Calculated properties

a-SiO2 surface at a coverage of 4.1 OH/nm², band of the Si-O stretch of OH bonded to Si (mixed with the bend of OH bonded to Si; motion of the slab's own bonds; the higher in wavenumber of 2 such; one mode per cell) at the reacting site after the step O-H* + SiMe3(OEt) → O-SiMe2(OEt)* + CH4, 1.5 nm² per periodic cell by rev-vdW-DF2 (remark: one small patch, and a learned potential made the glass; the product may have lower forms) -> avg. bond length (stretching bonds) 1.610 Å